Calculated properties

| formula | space group | case | theory | remark | result |
|---|---|---|---|---|---|
| bare NiAl(110) | - | surface Ni atom (bonded to 6 Al and 4 Ni, and to Br of the adsorbate; 0.2 Å below the adsorbate-free surface's top heavy atom; one of 2 alike) beside reacted HBr (split into Br (on Al and Ni) and H (on Ni)), coverage 1.08 per nm² | r²SCAN+rVV10 | other products may be lower | min. Ni-Al bond distance 2.40 Å; largest bond length d(Ni–Al) 2.58 Å; shortest Ni–Ni bond 2.80 Å; longest Ni-Ni bond distance 2.89 Å; Ni(surface)-Br(adsorbate) bond distance 2.55 Å |
| sub-stoichiometric tetragonal Hf$_{0.5}$Zr$_{0.5}$O$_2$ (P42/nmc) with 1.56% uncompensated vacancies on O sites | - | lattice-matched to the polar phase's (111) plane under +2% biaxial strain, own minimum-energy orientation, cation disorder from a single Hf$_{16}$Zr$_{16}$O$_{63}$ SQS | r²SCAN+rVV10 | the tetragonal cell is distorted, and is tetragonal only on average | effective CN of Hf 6.4; d$_{mean}$(Hf), bond length 2.126 Å; effective CN of Zr 6.2; d$_{mean}$(Zr), bond length 2.138 Å; effective CN of O 3.2; d$_{mean}$(O), bond length 2.133 Å |
| amorphous ternary oxide containing indium and zinc in a mole ratio of 2 to 1 | - | O atom (bonded to 3 In and 1 Zn; 2.93 Å from the defect) at an O vacancy (charge 0; the missing O was bonded to 3 In; nearest metals In at 1.4 Å, In at 2.1 Å, In at 2.4 Å, In at 3.3 Å and In at 3.3 Å) | HSE06 on r²SCAN geometries | such values missed their lab check; a learned potential made the glass | ¹⁷O C_Q -2.57 MHz |
| clean Ru(0001) | - | tetrakis(dimethylamido)hafnium adsorbed on a full inhibitor layer of aniline (bound by aniline → C6H6N* + ½ H2; 1.9 per nm²), less one molecule per cell,, lateral cell area 1.57 nm², under 10 Pa of gas | transition-state theory on optB88-vdW//r²SCAN+rVV10 | not checked against measurements; with estimated vibrations | log10 of the equilibrium fractional coverage by the intact molecule at 250 °C, ignoring reactions 0.0 |
| amorphous SiO$_2$ containing one OH for every six silicon atoms (simulated as Si$_{36}$O$_{75}$H$_6$) | - | one He atom, in the ring of 7 Si and 7 O forming one cell's limiting constriction, whose centre lies 2.19 Å from the nearest atom of the undistorted network, shortest contact 2.42 Å for He···O | r²SCAN+rVV10 | not checked against measurements; the glass is a bond-switching model | permeation activation energy E$_P$ (maximum along the most favorable pathway through the glass, measured from the free gas) 0.16 eV; activation energy for diffusion, from the most stable site to the top of the easiest path through the glass 0.20 eV; permeation-barrier zero-point correction ΔE$_{ZPE}$ 0.04 eV |
| 4H-SiC(0001) slab with one OH adsorbed on every first-layer Si atom | - | band of the symmetric C-H stretch of CH3 bonded to Si (3 modes per cell) at the reacting site after the step O-H* + SiMe3(NMe2) → O-SiMe3* + HNMe2, 1.0 nm² surface cell | rev-vdW-DF2 | an idealized termination; the product may have lower forms | intensity-weighted band centre (harmonic) 2938 cm⁻¹ |
| Mo(110) with 0.9 Br/nm² on the terrace | - | etch step *MoBr + *Br → MoBr2(g) (the Mo is an adatom, and takes Br from the terrace), 1.12 nm² supercell | r²SCAN+rVV10 | not checked against measurements; the initial surface has a lower form; the open-shell product is less sure | energy change of reaction through to fully separated products 5.95 eV |
| amorphous Si$_3$N$_4$ with areal densities of 4.3 × 10¹⁴ NH$_2$/cm² and 4.3 × 10¹⁴ NH/cm² | - | Cl atom (bonded to Ta; accepting an H bond from N; one of 5 alike) of intact adsorbed TaCl5, adsorbed at an areal density of 0.86/nm² | r²SCAN ΔSCF on r²SCAN+rVV10 geometries | its lab check passed, but had no case like this; one small patch, and a learned potential made the glass; the surface is metastable, as it has a lower form; a bond of the surface opens | E$_B$(Cl 2p3/2) (adsorbate-free surface E$_{vac}$ = 0, calibrated to one experimental line) 202.56 eV |
| the gas-phase reaction Sn(SiMe3)4 → Sn(SiMe3)3 + SiMe3 | - | - | ωB97M-V//PBE0-D3(BJ) | - | enthalpy of bond dissociation at 298 K 287.8 kJ/mol; G(products) − G(reactants) at 298 K and 1 bar 225 kJ/mol; G(products) − G(reactants) at 500 K and 1 bar 180 kJ/mol; G(products) − G(reactants) at 700 K and 1 bar 135 kJ/mol |
| amorphous InGaZnO_x (In/Ga/Zn molar ratio 3/1/2) | - | O atom (bonded to 1 In, 1 Ga and 1 Zn; 2.72 Å from the defect) at interstitial H (charge -1; as H on metal; nearest metals Zn at 1.6 Å, Zn at 1.7 Å, Ga at 3.1 Å, In at 3.3 Å and In at 3.3 Å) | r²SCAN | such values missed their lab check; a learned potential made the glass; usually not the lowest form at this charge | ¹⁷O C_Q -4.64 MHz; asymmetry parameter η of the electric field gradient tensor 0.88 |
| InGaZnO$_4$ (amorphous, quench rate = 270 K/ps) | - | O atom (bonded to 1 In, 1 Ga and 1 Zn; 2.98 Å from the defect) at an O vacancy (charge +2; the missing O was bonded to 2 In and 1 Ga; nearest metals Ga at 1.9 Å, In at 2.4 Å, In at 2.6 Å, Ga at 3.5 Å and Ga at 3.5 Å) | LAK on r²SCAN geometries | such values missed their lab check; a learned potential made the glass | ¹⁷O C_Q 5.17 MHz |
| 5-layer stack of WS2 in AbA BcB CaC AcA CaC stacking | - | stacking listed bottom to top, anions in uppercase | optB86b-vdW | not checked against measurements | calculated VBM–CBM gap 1.10 eV |
| perovskite SrTiO3 with 1 In for Ti and 1 Ta for Ti in 4 formula units | - | lowest arrangement found, stress-free, space group P1, pseudocubic axes a ≤ b ≤ c, single domain at 0 K and fixed strain | PBEsol | the same calculation in r2SCAN+rVV10 missed its lab check; the cell is polar, so this may be a frozen ferroelectric's response; omits the quantum motion that keeps real SrTiO3 non-polar | lowest eigenvalue of ε(0) 44.8; second-largest principal static dielectric constant 60.8; largest principal static dielectric constant 85.3 |
| gas-phase reaction AsO$_2$Cl⁻ → AsO$_2$ + Cl⁻ | - | - | ωB97M-V//ωB97X-D3(BJ) | not checked against measurements | E$_{diss}$ at 0 K 2.05 eV |
| AlBrCl(a) → AlBr(a) + Cl(a) on Al$_3$Sc(111)-Al/Sc | - | - | RPBE//rev-vdW-DF2 | - | intrinsic activation energy of the surface step, from the adsorbed reactant 0.16 eV |
| fragmentation of a free SeF molecule into the Se⁻ anion and atomic fluorine upon electron capture | - | - | B2GP-PLYP-D3(BJ)//ωB97X-D3(BJ) | not checked against measurements | thermochemical threshold at 0 K 1.41 eV |
| Si | Fd$\bar{3}$m, cubic | ordered alloy with bismuth at a site fraction x = 1/16 on the silicon sublattice, cell formula Si$_{15}$Bi, SG F$\bar{4}$3m, charge 0, tensile axis [111], other σ$_{ij}$ = 0 | r²SCAN | - | d(Si–Si) (most elongated Si–Si bond, tensile strain ε = 12.5%) 2.680 Å; d(Si–Si) (most elongated Si–Si bond, tensile strain ε = 15%) 2.809 Å; d(Si–Si) (most elongated Si–Si bond, tensile strain ε = 16%) 2.862 Å; d(Si–Si) (most elongated Si–Si bond, tensile strain ε = 17.5%) 2.943 Å; d(Si–Si) (most elongated Si–Si bond, tensile strain ε = 20%) 3.146 Å |
| Si nitride Si-N bond cleavage by HF + H$_3$O⁺ (SiH(OH)$_2$-NHSiH$_3$ cluster, water as solvent) | - | 3 extra explicit H2O, [preassociated etchant] = 1 M, associative mechanism | r²SCAN-D4/SMD//B3LYP-D4 | this method missed its lab check | reactant-complex free energy at 25 °C, referenced to the free reactants 17.7 kJ/mol; ΔG at 25 °C from the separated reactants to the first transition state (Si–F bond formation with hydrogen transfer) 26.8 kJ/mol; ΔG(INT) vs. separated reactants (adduct, 25 °C) -27.0 kJ/mol; Gibbs energy at 25 °C of the second transition state, where the silicon–nitrogen bond breaks, referenced to infinitely separated reactants -19.8 kJ/mol; Gibbs free energy of the product complex relative to the separated reactants at 25 °C -63.9 kJ/mol |
| baddeleyite-type HfO$_2$ | - | substitutional strontium on the hafnium site, total spin moment of 0 μB in the 0 charge state and 1 μB in the -1 charge state, with a metastable structure in the 0 charge state | HISS | one charge is never the lowest (negative U); from an extrapolated curve; such barriers missed their lab check, and real ones can be far lower | Marcus barrier for electron capture in charge state 0 0.06 eV |
| gas-phase reaction Sb(tBu)Cl2 → SbCl2 + tBu | - | - | a collision-limit estimate on ωB97M(2)//PBE0-D3(BJ) | not checked against measurements | log₁₀ of the upper-bound high-pressure-limit rate coefficient in s⁻¹ at 200 °C -5.4; log₁₀ of the upper-bound high-pressure-limit rate coefficient in s⁻¹ at 300 °C -1.0; log₁₀ of the upper-bound high-pressure-limit rate coefficient in s⁻¹ at 400 °C 2.1 |
| the gas-phase oxidative addition MoCp2 + CH4 → MoH(CH3)Cp2 | - | - | ωB97X-D3(BJ) | - | q$_{Hirshfeld}$(Mo) in the product 0.42 e |
| Dy2O3 | Ia-3 | N on O's site | r²SCAN with HSE06 band edges | the host's gap may be too narrow; this method missed its lab check; 4f levels left out | (+3/+2) charge transition level above the VBM 1.12 eV; (+3/+2) charge transition level below the CBM 4.33 eV; (+2/0) charge transition level above the VBM 1.60 eV; (+2/0) charge transition level below the CBM 3.85 eV; (0/-1) charge transition level above the VBM 2.45 eV; (0/-1) charge transition level below the CBM 3.01 eV |
| the reaction Zn(dmap)* → Zn* + dmap* on Cu(111) | - | dmap: 1-dimethylamino-2-propoxide | r²SCAN+rVV10//rev-vdW-DF2 | the same calculation in rev-vdW-DF2 missed its lab check | intrinsic activation energy of the surface step, from the adsorbed reactant 0.77 eV |
| the aqueous cleavage of the Si-Si bond of SiH(OH)-Si on an edge of a ten-atom cage cut from silicon and capped with H, as on a (100) face (a cluster model of silicon) by OH⁻ | - | 3 further explicit waters, etchant at 1 mol/L, associative path | r²SCAN-D4/SMD//B3LYP-D4 | this method missed its lab check | Gibbs free energy of activation ΔG‡ at 25 °C for the greatest climb from the reactants or any previously reached minimum 60.0 kJ/mol; log10(k$_{Eyring}$/s⁻¹) per bond at 25 °C with 1 mol/L etchant 2.3 |